Simulation summary

## gas-phase electron–WH₂F₂ collision process yielding the WHF₂⁺ fragment ion, a neutral H atom and 2 free electrons
ωB97M-V//ωB97X-D3(BJ) results
remark: not checked against measurements; a ground state's spin is unsure
thermodynamic energy threshold E_thr at 0 K: 11.22 eV

## the gas-phase dissociative electron attachment e⁻ + TaHCl3 → TaCl3 + H⁻
B2GP-PLYP-D3(BJ)//ωB97X-D3(BJ) results
remark: not checked against measurements; a ground state's spin is unsure
thermodynamic energy threshold E_thr at 0 K: 2.27 eV

## gas-phase dissociative ionization e⁻ + Sn(allyl)Me3 → Sn(allyl)Me2⁺ + CH3 + 2 e⁻
PBE0-D3(BJ)//ωB97X-D3(BJ) results
remark: not checked against measurements
thermodynamic energy threshold E_thr at 0 K: 8.92 eV

## gas-phase dissociative electron attachment e⁻ + AlMe(vinyl) → Al(vinyl)⁻ + CH3
ωB97M-V//ωB97X-D3(BJ) results
remark: not checked against measurements
thermodynamic energy threshold E_thr at 0 K: 1.76 eV